{"formula": "ordered Ca0.5Sr2.5As2", "sg": "#164", "xc": "PET-MAD-S 1.6 (machine-learned potential)", "shear modulus (VRH average) [GPa]": 15.61, "Young's modulus (Voigt–Reuss–Hill average) [GPa]": 40.46, "elastic stiffness constant C11 [GPa]": 66.46, "elastic stiffness constant C12 [GPa]": 32.25, "elastic stiffness constant C13 [GPa]": 29.47, "elastic stiffness constant C33 [GPa]": 28.00}
{"formula": "TaNiCuAl", "sg": "F-43m", "xc": "mBEEF", "mean atomic volume [Å³/atom]": 13.2}